First-principles data

Within r2SCAN with independent particles and G0W0's gap, at 589 nm, cuprous azide (CuN3) (I41/a, #88) (on the r2SCAN structure) is found to have a refractive index of 2.43.
Within r2SCAN with independent particles and G0W0's gap, at long wavelengths, chalcopyrite copper thiogallate (on the r2SCAN structure) is found to have a refractive index of 2.57 and a birefringence of 0.0160. When it is measured, the refractive index is 2.67 (chalcopyrite) and the size of the birefringence is 0.0057 (ne < no).